DFT results

[rev-vdW-DF2] cyclo-[C(C(CH)(CH2))CH(O)CHC(C)CHCH] on Ru(0001): shortest bond from adsorbate C to surface Ru = 2.02 Å, shortest bond from adsorbate O to surface Ru = 2.05 Å, longest C-C bond length within the adsorbate = 1.54 Å, C-O bond length within the adsorbate = 1.44 Å